Simulation summary

Formula & Case & Method & Remark & Result \\
\hline
CH$_{2}$NC* → CH$_{2}$* + CN* on Cu(111) & - & harmonic transition-state theory on optB88-vdW//rev-vdW-DF2 & the same calculation in rev-vdW-DF2 missed its lab check on barriers & base-10 logarithm of the forward reaction rate constant in s⁻¹ at 200 °C 0.8; base-10 logarithm of the forward reaction rate constant in s⁻¹ at 300 °C 2.9; base-10 logarithm of the forward reaction rate constant in s⁻¹ at 400 °C 4.4; 300 °C reverse rate constant per site at unit coverages, log10(k/s⁻¹) 4.1 \\
reaction SiC* → C* + Si* on Si-terminated C54-TiSi2(111) & - & harmonic transition-state theory on r²SCAN+rVV10//rev-vdW-DF2 & the same calculation in rev-vdW-DF2 missed its lab check on barriers & base-10 logarithm of the forward reaction rate constant in s⁻¹ at 200 °C -1.6; base-10 logarithm of the forward reaction rate constant in s⁻¹ at 300 °C 0.9; base-10 logarithm of the forward reaction rate constant in s⁻¹ at 400 °C 2.7 \\
Ir(C$_{2}$H$_{4}$)(acac)(ads) → Ir(C$_{2}$H$_{4}$)(ads) + acac(ads) on Ir(211) & acac: acetylacetonate & harmonic transition-state theory on RPBE//rev-vdW-DF2 & - & base-10 logarithm of the forward reaction rate constant in s⁻¹ at 200 °C 9.7; base-10 logarithm of the forward reaction rate constant in s⁻¹ at 300 °C 10.2; base-10 logarithm of the forward reaction rate constant in s⁻¹ at 400 °C 10.5; 300 °C reverse rate constant per site at unit coverages, log10(k/s⁻¹) 2.2 \\
the reaction RuCl2(CO)2* → RuCl(CO)2* + Cl* on Ru(0001) & - & harmonic transition-state theory on rev-vdW-DF2 & this method missed its lab check on barriers & base-10 logarithm of the forward reaction rate constant in s⁻¹ at 200 °C 11.5; base-10 logarithm of the forward reaction rate constant in s⁻¹ at 300 °C 11.7; base-10 logarithm of the forward reaction rate constant in s⁻¹ at 400 °C 11.9; 300 °C reverse rate constant per site at unit coverages, log10(k/s⁻¹) 11.5 \\
O$_{2}$* → 2 O* on Ni(111) & - & harmonic transition-state theory on RPBE//rev-vdW-DF2 & it probably has a faster way to split & base-10 logarithm of the forward reaction rate constant in s⁻¹ at 200 °C 12.0; base-10 logarithm of the forward reaction rate constant in s⁻¹ at 300 °C 12.1; base-10 logarithm of the forward reaction rate constant in s⁻¹ at 400 °C 12.2; 300 °C reverse rate constant per site at unit coverages, log10(k/s⁻¹) -14.0; log10 of the reactive uptake coefficient per gas-surface collision at T = 300 °C 0.0 \\
CNH$_{2}$* dissociation into NH$_{2}$* and C* on Mo(321) & - & harmonic transition-state theory on optB88-vdW//rev-vdW-DF2 & the same calculation in rev-vdW-DF2 missed its lab check on barriers & base-10 logarithm of the forward reaction rate constant in s⁻¹ at 200 °C 5.3; base-10 logarithm of the forward reaction rate constant in s⁻¹ at 300 °C 6.7; base-10 logarithm of the forward reaction rate constant in s⁻¹ at 400 °C 7.8; 300 °C reverse rate constant per site at unit coverages, log10(k/s⁻¹) -4.0 \\
reaction Ta((CH3)3CN)(CH3NCH2)(N(CH3)2)2* → Ta((CH3)3CN)(N(CH3)2)2* + CH3NCH2* on N-terminated ε-TaN(10-11) & - & harmonic transition-state theory on optB88-vdW//rev-vdW-DF2 & the same calculation in rev-vdW-DF2 missed its lab check on barriers & base-10 logarithm of the forward reaction rate constant in s⁻¹ at 200 °C 10.2; base-10 logarithm of the forward reaction rate constant in s⁻¹ at 300 °C 10.7; base-10 logarithm of the forward reaction rate constant in s⁻¹ at 400 °C 11.0; 300 °C reverse rate constant per site at unit coverages, log10(k/s⁻¹) -8.2 \\
the reaction CH3NCH2* → CH2NCH2* + H* on Si-terminated tetragonal MoSi2(112) & - & harmonic transition-state theory on optB88-vdW//rev-vdW-DF2 & the same calculation in rev-vdW-DF2 missed its lab check on barriers & base-10 logarithm of the forward reaction rate constant in s⁻¹ at 200 °C 6.3; base-10 logarithm of the forward reaction rate constant in s⁻¹ at 300 °C 7.4; base-10 logarithm of the forward reaction rate constant in s⁻¹ at 400 °C 8.2; 300 °C reverse rate constant per site at unit coverages, log10(k/s⁻¹) 3.2; log10 of the reactive uptake coefficient per gas-surface collision at T = 300 °C 0.0 \\
the reaction Mo(NH)I2* → MoNI2* + H* on Mo/N-terminated β-Mo2N(001) & - & harmonic transition-state theory on RPBE//rev-vdW-DF2 & the program warned about an electronic state & base-10 logarithm of the forward reaction rate constant in s⁻¹ at 200 °C -1.5; base-10 logarithm of the forward reaction rate constant in s⁻¹ at 300 °C 1.0; base-10 logarithm of the forward reaction rate constant in s⁻¹ at 400 °C 2.8 \\
decomposition of surface-bound SiCl$_{3}$N(CH$_{3}$)$_{2}$ to SiCl$_{2}$N(CH$_{3}$)$_{2}$* and Cl* on Ru/Si-terminated CsCl-type RuSi (110) & - & harmonic transition-state theory on rev-vdW-DF2 & this method missed its lab check on barriers & base-10 logarithm of the forward reaction rate constant in s⁻¹ at 200 °C 3.6; base-10 logarithm of the forward reaction rate constant in s⁻¹ at 300 °C 5.1; base-10 logarithm of the forward reaction rate constant in s⁻¹ at 400 °C 6.1; 300 °C reverse rate constant per site at unit coverages, log10(k/s⁻¹) -1.6; log10 of the reactive uptake coefficient per gas-surface collision at T = 300 °C -6.3 \\
reaction Al(N(CH3)2)(Cp)* → Al(N(CH3)2)* + (Cp)* on Al-terminated Al3Ti(110) & - & harmonic transition-state theory on optB88-vdW//rev-vdW-DF2 & the same calculation in rev-vdW-DF2 missed its lab check on barriers; the saddle has no imaginary mode on a rigid slab & base-10 logarithm of the forward reaction rate constant in s⁻¹ at 200 °C 3.6; base-10 logarithm of the forward reaction rate constant in s⁻¹ at 300 °C 5.3; base-10 logarithm of the forward reaction rate constant in s⁻¹ at 400 °C 6.5; 300 °C reverse rate constant per site at unit coverages, log10(k/s⁻¹) 11.7 \\
CH$_{2}$NH$_{2}$(ads) → CHNH$_{2}$(ads) + H(ads) on Al-terminated Al$_{3}$Ta(110) & - & harmonic transition-state theory on r²SCAN+rVV10//rev-vdW-DF2 & the same calculation in rev-vdW-DF2 missed its lab check on barriers & base-10 logarithm of the forward reaction rate constant in s⁻¹ at 200 °C -2.2; base-10 logarithm of the forward reaction rate constant in s⁻¹ at 300 °C 0.5; base-10 logarithm of the forward reaction rate constant in s⁻¹ at 400 °C 2.3; 300 °C reverse rate constant per site at unit coverages, log10(k/s⁻¹) 9.3 \\
the reaction SiH4* + Cl* → SiH3* + HCl* on Rh(111) precovered with 4.0 Cl per nm² & 1.01 nm² cell & harmonic transition-state theory on optB88-vdW//rev-vdW-DF2 & the same calculation in rev-vdW-DF2 missed its lab check on clean surfaces' barriers; an adsorbed state may be short-lived; it may split as it lands; the saddle has no imaginary mode on a rigid slab; a lower path, on which other bonds change too, may exist; DFT didn't follow the whole path & 200 °C forward rate constant per site at unit coverages, log10(k/s⁻¹) 10.4; 300 °C forward rate constant per site at unit coverages, log10(k/s⁻¹) 10.7; 400 °C forward rate constant per site at unit coverages, log10(k/s⁻¹) 10.9 \\
SiBr$_{4}$(ads) → SiBr$_{3}$(ads) + Br(ads) on TiSi(210) (Si termination, b < c < a setting) & - & harmonic transition-state theory on rev-vdW-DF2 & this method missed its lab check on barriers; the saddle is mainly another motion than the bond's breaking & base-10 logarithm of the forward reaction rate constant in s⁻¹ at 200 °C 10.7; base-10 logarithm of the forward reaction rate constant in s⁻¹ at 300 °C 11.0; base-10 logarithm of the forward reaction rate constant in s⁻¹ at 400 °C 11.3; 300 °C reverse rate constant per site at unit coverages, log10(k/s⁻¹) -7.2; log10 of the reactive uptake coefficient per gas-surface collision at T = 300 °C 0.0 \\
reaction Rh(Me-amd)(CO)* → Rh(Me-amd)* + CO* on Al/Rh-terminated RhAl(110) & Me-amd: N,N'-dimethylacetamidinate & harmonic transition-state theory on r²SCAN+rVV10//rev-vdW-DF2 & the same calculation in rev-vdW-DF2 missed its lab check on barriers & base-10 logarithm of the forward reaction rate constant in s⁻¹ at 200 °C 4.6; base-10 logarithm of the forward reaction rate constant in s⁻¹ at 300 °C 6.1; base-10 logarithm of the forward reaction rate constant in s⁻¹ at 400 °C 7.1; 300 °C reverse rate constant per site at unit coverages, log10(k/s⁻¹) 10.8 \\
reaction Ti(CH3CH(CH3)O)2* + H* → Ti(CH3CH(CH3)O)* + CH3CH(CH3)OH* on Al-terminated γ-TiAl(110) & - & harmonic transition-state theory on r²SCAN+rVV10//rev-vdW-DF2 & the same calculation in rev-vdW-DF2 missed its lab check on barriers; the energy of spin polarization is rev-vdW-DF2's; the saddle is only one stage's, and another may be higher; DFT didn't follow the whole path; the slab's lower magnetic state isn't used & 200 °C forward rate constant per site at unit coverages, log10(k/s⁻¹) -15.1; 300 °C forward rate constant per site at unit coverages, log10(k/s⁻¹) -10.1; 400 °C forward rate constant per site at unit coverages, log10(k/s⁻¹) -6.5; 300 °C reverse rate constant per site at unit coverages, log10(k/s⁻¹) 9.0 \\